## Ge3S2Se3Sn2 (R3m, No. 160), under uniaxial strain of -2.25% in the [0001] direction
MACE-MPA-0 (machine-learned potential) results
elastic strain energy: 0.364 meV per atom
tension-positive uniaxial stress: -0.194 GPa